Calculated properties

## Cd2ZnO3 (space group Imm2), Sb substituting for Cd, 1 in 10
r2SCAN results
cell parameter a: 3.409 Å
cell length b: 10.47 Å
c: 4.934 Å
mean dopant–neighbour distance over the 4 closest atoms: 2.103 Å
atomic volume change ΔΩ/Ω0: 0.307 %